DFT results

Formula	System	Theory	Remark	Result
clean (110) surface of NiAl	C atom (bonded to 3 H and Si; one of 2 alike) of intact adsorbed SiMe2(NMe2)2, coverage = 1.08/nm2	r2SCAN ΔSCF on r2SCAN+rVV10 geometries	its lab check passed, but had no case like this; the hole is probably overscreened in this small cell	C 1s core-electron binding energy (CEBE) from EF on a scale anchored to one measured line 284.99 eV
OH-terminated amorphous SiO2 (4.1 OH nm⁻²)	C atom (in C7H8OSi; bonded to 3 H and O) of the adsorbed product of the step O-H* + O-SiPh(OMe)2* → (O)2SiPh(OMe)* + MeOH (earlier: SiPh(OMe)3 binds at O-H and loses OMe as MeOH), coverage = 0.69/nm2	PBEsol ΔSCF on r2SCAN+rVV10 geometries	its lab check passed, but had no case like this; one small patch, and a learned potential made the glass; the surface is metastable, as it has a lower form; the product may have lower forms	C 1s binding energy (referenced to the vacuum level of the adsorbate-free surface, calibrated to one measured line) 292.21 eV
hydroxylated monoclinic HfO2(-111) surface (2.3 terminal OH/nm², 2.3 bridging OH/nm²)	C atom (in C9H24HfN3O3; bonded to 3 H and N; one of 3 alike) of the adsorbed product of the step O-Hf(NEtMe)3* + O3 → O-Hf(NEtMe)2(NMeCHMe-OOOH)* (earlier: Hf(NEtMe)4 binds at O-H and loses NEtMe as HNEtMe), coverage = 0.76/nm2	HSE06 ΔSCF on r2SCAN+rVV10 geometries	its lab check passed, but had no case like this; the product may have lower forms	C 1s binding energy (referenced to the vacuum level of the adsorbate-free surface, calibrated to one measured line) 290.84 eV
gaseous 2,3-dimethyl-1,3-butadiene (dmbd)	C atom (bonded to 3 C; one of 2 alike), isolated molecule	RPBE ΔSCF on r2SCAN+rVV10 geometries	-	C 1s binding energy (referenced to the vacuum level, calibrated to one measured line) 290.55 eV; ΔBE(C 1s) vs. gas-phase CH4 (reference C bonded to 4 H) -0.29 eV
unpassivated silicon (100) in the p(2×2) tilted-dimer structure	C atom (in C2H6Ga; bonded to 3 H and Ga; one of 2 alike) of reacted GaMe3 (split into C2H6Ga (on Si) and CH3 (on Si)), coverage = 0.85/nm2	HSE06 ΔSCF on r2SCAN+rVV10 geometries	its lab check passed, but had no case like this; other products may be lower	C 1s binding energy (referenced to the vacuum level of the adsorbate-free surface, calibrated to one measured line) 288.87 eV
bare Cu(111)	C atom (bonded to 3 H and Si; one of 2 alike) of intact adsorbed SiMe2(NMe2)2, coverage 1.14 per nm²	RPBE ΔSCF on r2SCAN+rVV10 geometries	its lab check passed, but had no case like this; the hole is probably overscreened in this small cell	C 1s core-electron binding energy (CEBE) from EF on a scale anchored to one measured line 284.74 eV
bare, unpassivated (0001) surface of the α polymorph of Al2O3	C atom (bonded to 3 H and Pt; one of 3 alike) of intact adsorbed Pt(MeCp)Me3, coverage = 0.73/nm2	HSE06 ΔSCF on r2SCAN+rVV10 geometries	its lab check passed, but had no case like this	C 1s binding energy (referenced to the vacuum level of the adsorbate-free surface, calibrated to one measured line) 289.43 eV
hydroxylated anatase TiO2(001), with 4.7 terminal OH per nm²	C atom (in C8H25HfN4; bonded to 3 H and N; one of 8 alike) of reacted Hf(NMe2)4 (turned into C8H25HfN4 (with H from the slab, on O and Ti)), coverage 0.78 per nm²	r2SCAN ΔSCF on r2SCAN+rVV10 geometries	its lab check passed, but had no case like this; the real surface's full reconstruction is left out; other products may be lower	C 1s binding energy (referenced to the vacuum level of the adsorbate-free surface, calibrated to one measured line) 290.66 eV
clean NiSi(010) (Pnma setting, b the shortest axis)	C atom (bonded to H and 2 C, and to Si of the surface; one of 2 alike) of intact adsorbed NiCp2, coverage = 0.89/nm2	PBEsol ΔSCF on r2SCAN+rVV10 geometries	its lab check passed, but had no case like this; the thin slab distorts; the surface is metastable, as it has a lower form; partly dissociated, with a bond stretched by over 18%	C 1s core-electron binding energy (CEBE) from EF on a scale anchored to one measured line 284.07 eV
Ge(100)-(2×1) with every dimer capped by one OH and one H, the OH groups aligned on one side of the row	C atom (in C9H24HfN3; bonded to 3 H and C; one of 3 alike) of the adsorbed product of the step O-H* + Hf(NEtMe)4 → O-Hf(NEtMe)3* + HNEtMe, coverage = 0.78/nm2	HSE06 ΔSCF on r2SCAN+rVV10 geometries	its lab check passed, but had no case like this; the product may have lower forms	C 1s binding energy (referenced to the vacuum level of the adsorbate-free surface, calibrated to one measured line) 289.66 eV
clean (110) surface of InP	C atom (bonded to 3 H and C; one of 2 alike) of intact adsorbed acetylacetone (enol), coverage = 0.68/nm2	r2SCAN ΔSCF on r2SCAN+rVV10 geometries	its lab check passed, but had no case like this	C 1s binding energy (referenced to the vacuum level of the adsorbate-free surface, calibrated to one measured line) 290.45 eV
clean (110) surface of RuAl	C atom (bonded to 2 H, N and C; C-N 1.43 Å, C-C 1.51 Å) of intact adsorbed SiH3(NEt2), coverage = 1.00/nm2	r2SCAN ΔSCF on r2SCAN+rVV10 geometries	its lab check passed, but had no case like this; at best metastable, as a reacted form is lower	C 1s core-electron binding energy (CEBE) from EF on a scale anchored to one measured line 285.38 eV
bare amorphous InGaZnO4	C atom (in CH3Al; bonded to 3 H and Al) of the adsorbed product of the step AlMe2* → AlMe* + Me* (earlier: AlMe3 monomer dissociates at its bond to Me), coverage 0.86 per nm²	HSE06 ΔSCF on r2SCAN+rVV10 geometries	its lab check passed, but had no case like this; one small patch, and a learned potential made the glass; the product may have lower forms	C 1s binding energy (referenced to the vacuum level of the adsorbate-free surface, calibrated to one measured line) 289.55 eV
0.5 ML O(3-fold hollow)/Mo(110)-(2×1)	C atom (bonded to H, 2 C and Hf; one of 5 alike) of intact adsorbed HfCp(NMe2)3, coverage = 0.89/nm2	PBEsol ΔSCF on r2SCAN+rVV10 geometries	its lab check passed, but had no case like this; at best metastable, as a reacted form is lower; the hole is probably overscreened in this small cell; a charge-transfer final state, so the main line may lie higher	C 1s core-electron binding energy (CEBE) from EF on a scale anchored to one measured line 285.06 eV
gaseous (hexafluoroacetylacetonato)(vinyltrimethylsilane)copper (Cu(hfac)(vtms))	C atom (bonded to 3 F and C; one of 2 alike), gas phase, single molecule	PBEsol ΔSCF on r2SCAN+rVV10 geometries	its lab check passed, but lacked some of these elements	C 1s binding energy (referenced to the vacuum level, calibrated to one measured line) 297.92 eV; ΔBE(C 1s) vs. gas-phase CH4 (reference C bonded to 4 H) 7.09 eV
gaseous cyclopentadiene (CpH)	C atom (bonded to H and 2 C; C-C 1.35 to 1.49 Å; one of 2 alike), isolated molecule	PBEsol ΔSCF on r2SCAN+rVV10 geometries	-	C 1s binding energy (referenced to the vacuum level, calibrated to one measured line) 290.15 eV; ΔBE(C 1s) vs. gas-phase CH4 (reference C bonded to 4 H) -0.69 eV